DFT results

Task: estimate the HSE06 hybrid DFT result for nitrogen-site carbon (CN) in BN in F-43m (charge 0, spin 1/2, about C3v symmetry, nucleus: B with 1 C at 1.56 Å and 3 N at 1.56 to 1.59 Å, 1.56 Å from the atom with the most spin, mean of 3 alike).
Answer: quadrupole coupling eQVzz/h of ¹¹B -1.34 MHz, field-gradient asymmetry η 0.24, net spin on the atom (in its Voronoi cell) 0.007 electrons and net s spin on the atom (in its PAW sphere) -0.002 electrons